DFT results

cadmium telluride in Pnnm by r2SCAN+rVV10 → theoretical band gap 1.3 eV; vs experiment: CdTe (phase not stated): band gap = 1.44 eV (298 K, one of two phases listed, phase not identified)
thallium tetrachlorozincate in Pnma, (001)-oriented surface by r2SCAN+rVV10 → ionization potential (IP) 6.8 eV
ordered Cs<sub>0.5</sub>Rb<sub>0.5</sub>ScO<sub>2</sub> in P4mm by HSE06 → theoretical minimum direct energy gap 5.25 eV
Hf<sub>6</sub>O in R-3 by r2SCAN → atomic volume 19 Å3/atom
Mn2FeRh3PdIn in Pmn21 by r2SCAN → G-modulus 76 GPa, Young's modulus E 200 GPa
Na2Zn7Sn2As8 in Pm by HSE06 → theoretical band gap 0.3 eV
LiNdTi2O6 in Pmc21, (011) surface by r2SCAN → surface energy γ 1.0 J m-2
TaRaO<sub>3</sub> in Pm-3m, (310)-oriented surface by r2SCAN → surface energy γ 1.2 J m-2
Lu2Si2O7 in P21/c by r2SCAN → calculated density 6.30 g/cm³, energy relative to competing phases -19 meV/atom, cohesive energy per atom 6.93 eV atom⁻¹; vs experiment: Lu2Si2O7 (thortveitite type, monoclinic, C2/m): density = 6.23 g/cm³
cubic indium sesquioxide, (111)-oriented surface, slab: large by the study of adsorption in HSE06 (starting from r2SCAN's structures) → adsorption energy E<sub>ads</sub> of NH<sub>3</sub> calculated with the HSE06 hybrid functional -0.83 eV
Ba2Bi3TaO12 in P-31m by r2SCAN+rVV10 → theoretical band gap 1.9 eV
Cu4Pd12Se3S4 in I-43m by HSE06 → theoretical band gap 0.0 eV
ordered Cs<sub>2</sub>Li<sub>2</sub>CuGaSe<sub>2.5</sub>S<sub>1.5</sub> in P2 by r2SCAN → G-modulus 17 GPa, Young's modulus E 42 GPa
GaBiO<sub>3</sub> in Pcca by r2SCAN → magnetic moment 0.0 μ_B/atom
SnW<sub>2</sub>Ta in P4/nmm by r2SCAN → magnetic moment 0.0 μ_B/atom
Bi<sub>14</sub>Au<sub>14</sub>Ba<sub>13</sub> in R-3m by r2SCAN → atomic volume 33 Å3/atom